HSE predicts that near-interface C_Si in SiO2/4H-SiC (polar faces) (0.8 Å into the 4H-SiC from interface 1, the Si face, (0001), of 4H-SiC against SiO2, at a site bonded to 3 C + 1 O) (remark: one site in one model; a metastable level; includes a wider rearrangement of the stack; its depth differs with its charge; this method missed its lab check) has a trap energy ET − EV for the +2/+1 transition, with EV of 4H-SiC of 0.84 eV, an energy of the 4H-SiC CBM above the +2/+1 transition level of 2.30 eV, a thermodynamic charge-state transition energy (+2/+1) measured from the valence band top of amorphous SiO2 of 3.01 eV, a depth of the (+2/+1) defect level below the conduction band edge of amorphous SiO2 of 4.46 eV, a trap energy ET − EV for the +1/0 transition, with EV of 4H-SiC of 0.16 eV and an energy of the 4H-SiC CBM above the +1/0 transition level of 2.98 eV.